At the DFT-PBEsol level, rhombohedral N5Nb4Ta (R-3m, rhombohedral) (at 12 GPa) shows a density of states within about 0.2 eV of the Fermi level of 0.436 states/eV per atom.
According to PBE+D2, trigonal AlCoNi (P3m1, trigonal) has a net magnetic moment of 0.52 μB/atom.
According to HSE03, rhombohedral AlGaO6Sc2 (R3, rhombohedral) (on the lattice of In2GaAlO6) has a theoretical smallest direct gap of 5.267 eV.
According to DFT (LDA), a two-dimensional crystal of MoSe4W (+1.5% biaxial strain in its plane) (remark: doubtful) has an energy relative to the unstrained cell of 6.080 meV/atom.
According to PET-OMAD-S (machine-learned potential), orthorhombic C2Ge2NbSi3 (Cmm2, orthorhombic) has a volume of 15.5 Å³/atom.
According to DFT-PBEsol, rhombohedral AlLuO3 (R3c, rhombohedral) (remark: without LO-TO splitting) has a highest zone-center phonon frequency of 744 cm-1.
According to DFT-PBEsol, rhombohedral Ge3N8Sn3 (R-3m, rhombohedral) (+2.25% biaxial strain in the (0001) plane) (remark: doubtful) has a hole mass (harmonic mean over directions) of 1.112 m_e.
At the DFT-PBEsol level, tetragonal O4TiV (I-4m2, tetragonal) (started as Pmn21) shows a formation energy of -2.74 eV/atom.
At the SCAN level, SnSi5C2Ge4 (Cm) shows a volume of 18.2 Å³/atom.
At the DFT-PBE level, trigonal AlN3Sc2 (P-3m1, trigonal) (+2.4% uniaxial strain along [0001]) shows a hole mass (harmonic mean over directions) of 0.480 m_e, an energy relative to the unstrained cell of 8.015 meV/atom and a uniaxial stress, positive in tension of 10.41 GPa.
At the rev-vdW-DF2 level, trigonal S6Sn2V (P-3m1, trigonal) (at 2 GPa) shows a spin polarisation near the Fermi level of 79.67 % and a largest spin moment on one atom of 1.158 μB.
According to DFT-HSE06, MgAl2SnO6 (P-3m1) (-3% biaxial strain in the (0001) plane, other dimensions held) has a theoretical band gap of 1.57 eV.